Q: What does r2SCAN give for tetragonal Zr₃W₂ (I4/mmm, #139) (on the lattice of Ta3W2)?
A: The density of states within about 0.2 eV of the Fermi level is 1.345 states/eV per atom.